Calculated properties

orthorhombic ZnFe$_2$ (space group Fmmm, #69), (001) face, slab: large
functional: r²SCAN
DFT-r2SCAN adsorption energy of atomic nitrogen: -1.63 eV
DFT-r2SCAN adsorption energy of atomic oxygen: -1.41 eV
r2SCAN adsorption energy of N relative to that of O: -0.22 eV

shandite-type Tl$_2$Pd$_3$S$_2$, (0001) face, slab: large
functional: r²SCAN
DFT-r2SCAN adsorption energy of atomic nitrogen: 1.88 eV

rhombohedral Ti$_4$C$_3$O (space group R-3m, #166)
functional: r²SCAN
remark: −1.54 eV on another face
DFT-r2SCAN adsorption energy of atomic nitrogen: -0.71 eV

tetragonal ThCeSi$_4$ (space group I-4m2, #119), (112) face
functional: r²SCAN
DFT-r2SCAN adsorption energy of atomic nitrogen: -1.37 eV